Simulation summary

Compound	Space group	Case	Method	Remark	Result	measured
rhombohedral molybdenum disulfide	-	sheet, 2 layers	DFT-PBEsol	doubtful	electron affinity χ 4.29 eV	MoS2 (P63/mmc): electron affinity = 4 eV
monoclinic MoW₂Si₆(100) surface	C2/m	5.9 Å film	DFT-PBE	-	WF 4.90 eV	-
monoclinic AlIn₂PAs₂(010) surface	Cm	4.1 Å film	DFT (LDA)	-	ionisation energy 5.54 eV	-
scrutinyite-type tin dioxide(100) surface	-	7.2 Å film	DFT-PBE	-	ionisation energy 7.92 eV	SnO2 (P42/mnm): ionisation energy = 7.9 eV
tetragonal ordered Hf₀.₅Ti₀.₅N	P4/mmm	H_N (next to 4 Hf and 2 Ti), under +2% of biaxial strain in the (001) plane, 1 in 16	DFT-PBE	doubtful: it includes the strain energy of another functional's geometry	ΔE_sub 2.96 eV	-
monoclinic Ge₂SiN₄	Cc	-	DFT-PBE	-	theoretical maximum bandgap in the neighbourhood of the Fermi energy 2.327 eV; theoretical energy gap between occupied and unoccupied states 2.327 eV	-
monoclinic GeSi₂N₄(010) surface	P2₁/m	7.5 Å film	HSE06@PBE	-	theoretical band gap Eg 2.18 eV	-
Co3Al	Pm-3m	(111) surface, 4.1 Å film	DFT-PBEsol	-	D(E) averaged from about 0.2 eV below to about 0.2 eV above EF 1.121 states/eV per atom; spin polarization near EF -70.56 %; highest spin magnetic moment among all atomic sites 1.583 Bohr magnetons	-
trigonal ordered W₀.₅Mo₀.₅S₁.₅Te₀.₅	P3m1	Bi_W (next to 3 S and 3 Te), 1 in 6	PBE+D3(BJ)	-	cell parameter a 3.255 Å; c-axis lattice parameter 25.27 Å; mean distance between the dopant and its 6 nearest neighbours 2.898 Å; change in average atomic volume 2.819 %	-
monoclinic hafnium oxide(010) surface	-	10.3 Å film	vdW-DF-cx	doubtful: it includes the strain energy of another functional's geometry	surface energy γ 3.00 J m-2	-
monoclinic Ge₃SSeTe	Cm	-	DFT (LDA)	doubtful: it includes the strain energy of another functional's geometry	formation energy per atom -0.24 eV/atom	-
tetragonal ordered Al₀.₅Ga₀.₅N	P4/mmm	-	DFT-PBEsol	-	ρ 5.828 g/cm^3; average nearest-neighbor distance ⟨dNN⟩ 2.071 Å; average bond length from Al to its 6 closest atoms 2.071 Å; average bond length from Ga to its 6 closest atoms 2.071 Å	-